First-principles data

At the LAK + Boltzmann transport with a constant mean free path level, orthorhombic Sn2Zr (space group Fddd, orthorhombic) (r2SCAN structure, axes a < b < c) (remark: the same calculation in r2SCAN missed its lab check; the mean Hall coefficient's sign depends on the scattering that is assumed) shows an ordinary RH at 295 K (H ∥ a, low-field limit, negative if electron-like) of 3.66 ×10⁻¹⁰ m³/C, an ordinary low-field Hall coefficient RH for B ∥ b at 295 K (negative for electrons) of 2.67 ×10⁻¹⁰ m³/C, an ordinary weak-field Hall coefficient at 295 K with the field along the c axis (negative for electron-like carriers) of 1.53 ×10⁻¹⁰ m³/C and a low-field ordinary Hall constant at 295 K, averaged over field directions (positive if hole-like) of 2.62 ×10⁻¹⁰ m³/C.
At the HSE06 level, Hf-site W (W_Hf) in monoclinic hafnium oxide (net spin 1 μB at charge +1 and 2 μB at charge 0) (remark: such energies were too low in their lab check) shows a vertical emission energy for radiative capture of an electron by the defect in charge state +1 of 1.24 eV and a vertical photoionization energy for electron emission from charge state 0 of 3.21 eV.
At the LAK ΔSCF on r²SCAN geometries level, a Zn atom (neighbours O at 1.92, 1.96 and 2.15 Å; H at 1.61 Å; nearest metal Zn at 2.83 Å; 1.61 Å from the defect) at interstitial H (charge -1; as H on metal; nearest metals Zn at 1.6 Å, Zn at 1.7 Å, Zn at 2.9 Å, Zn at 3.1 Å and In at 3.3 Å) in amorphous InGaZnO4 of low density (5.53 g/cm³) (remark: not checked against measurements; a learned potential made the glass; usually not the lowest form at this charge; without the cell's charged background, about 0.2 eV higher per unit of positive charge) shows a core-electron binding energy shift ΔCEBE of Zn 2p from the Zn mean in the defect-free film of -0.41 eV.
According to optB88-vdW//rev-vdW-DF2, Cl atom adsorbed on the Cu(111) surface (remark: the same calculation in rev-vdW-DF2 missed its lab check) has a binding energy to the surface (negative if bound) of -3.34 eV and a formation energy (reference species: HCl(g), H2(g)) of -1.14 eV.
According to r²SCAN+rVV10, H2S/Cu2O(111), clean surface (coverage 0.81 per nm², intact) (remark: not checked against measurements; distant slab atoms move, so it may depend on the cell's size; the surface is metastable, as it has a lower form) has a ΔE_ads (negative means binding) of -1.27 eV.
According to ωB97X-D3(BJ), the gas-phase protolysis Cu(iPr-amd) + HI → CuI + HiPr-amd (HiPr-amd: N,N'-diisopropylacetamidine, iPr-amd: N,N'-diisopropylacetamidinate) has a Cu–N interatomic distance for the bond that reacts in the first reactant of 2.02 Å, a first-reactant Mayer bond order for the Cu–N bond that undergoes reaction of 0.97, a Hirshfeld partial charge on the Cu atom of the first reactant of 0.36 e, a bond distance d(H–I) (reactant 2, reacting bond) of 1.61 Å and a H–I Mayer bond order in the second reactant (reacting bond) of 0.99.
According to rev-vdW-DF2, the reaction HCOO* → HCO* + O* on Mo(110) (remark: this method missed its lab check) has an energy barrier for the surface reaction from the adsorbed initial state of 0.23 eV.
According to binary-encounter-Bethe (BEB) theory on Hartree-Fock orbitals with an ωB97M-V threshold, gaseous ZnS (name: zinc monosulfide) (remark: not checked against measurements) has a total electron-impact ionization cross section Q_ion(70 eV) of 8.06 Å², a total electron-impact ionization cross section Q_ion(100 eV) of 7.46 Å², a total electron-impact ionization cross section Q_ion(200 eV) of 5.73 Å², a total electron-impact ionization cross section Q_ion(500 eV) of 3.47 Å² and a total electron-impact ionization cross section Q_ion(1000 eV) of 2.17 Å².
According to PBEsol on rescaled r²SCAN geometries (VASP), interstitial O at the coherent twin boundary on (111) in Si (space group Fd-3m) (charge 0) (remark: not checked against measurements) has a defect–fault interaction energy at the energetically preferred fault site, negative if attractive of 0.012 eV.
At the rev-vdW-DF2 level, Mn_6 cluster on monolayer WS2 (lowest form found, unreacted with the surface) (remark: the same calculation in r2SCAN+rVV10 missed its lab check; rests on an intact structure that is metastable against reacting with the surface) shows an energy to split into supported clusters of 4 and 2 atoms of 3.05 eV.
At the transition-state theory on r²SCAN+rVV10 level, one Kr atom in SiO2 in non-crystalline form (at one cell's bottleneck, in a ring of 7 Si and 7 O atoms, centred 2.19 Å from the nearest atom of the undisturbed glass, closest contact Kr to O 2.63 Å) (remark: not checked against measurements; a learned potential made the glass; uncertain by an order of magnitude or more) shows a log₁₀[P/(mol m⁻¹ s⁻¹ Pa⁻¹)] (that cell, dilute gas, 200 °C) of -32.8, a log₁₀[P/(mol m⁻¹ s⁻¹ Pa⁻¹)] (that cell, dilute gas, 400 °C) of -27.3 and a log₁₀[P/(mol m⁻¹ s⁻¹ Pa⁻¹)] (that cell, dilute gas, 900 °C) of -21.8.
At the DD-PBE0 on r²SCAN+rVV10 geometries level, Sn-substituted perovskite CaTiO3 (5 Sn on Ti sites per 8 formula units) (one quasi-random cell, stress-free, space group P1) (remark: not checked against measurements) shows a calculated band gap Eg of 5.1 eV.
According to r²SCAN, a Ga atom (bonded to 5 O at 1.89 to 2.06 Å) in In-Ga-Zn oxide (amorphous, 1:3:2 metal atomic ratio) (defect-free, quenched sample 1) (remark: such values missed their lab check; a learned potential made the glass) has a C_Q(⁷¹Ga) of 15.2 MHz and an asymmetry parameter η of the electric field gradient tensor of 0.24.
According to rev-vdW-DF2//PBE0-D3(BJ), the gas-phase reaction Ru(PhEt)(chd) → Ru(chd) + PhEt (PhEt: ethylbenzene, chd: 1,3-cyclohexadiene) (remark: not checked against measurements) has a reaction enthalpy ΔrH at T = 298 K of 308.1 kJ mol⁻¹.
According to harmonic transition-state theory on RPBE//rev-vdW-DF2, CH3CH2CH2* dissociation to CH3CH2CH* + H* at the (211) surface of rhodium has a log₁₀ of the forward rate constant kf (s⁻¹) at 200 °C of 10.4, a log₁₀ of the forward rate constant kf (s⁻¹) at 300 °C of 10.9, a log₁₀ of the forward rate constant kf (s⁻¹) at 400 °C of 11.3 and a log10 of the reverse rate constant in s⁻¹ at 300 °C, per site at unit coverages of 8.3.
At the r²SCAN on r²SCAN+rVV10 geometries level, the reaction Si-CH3 + HF → Si-F + CH4 of one molecule with one Si-CH3 bond in Si36N22C28H54 model of a-SiCN:H at 39 at% H (lowest found in a search over such bonds) (remark: the same calculation in r2SCAN+rVV10 missed its lab check on reaction energies; the glass is a bond-switching model) shows a final-state energy relative to the free reactant molecule and pristine glass (by-product in the gas phase, negative if exoergic) of -2.37 eV.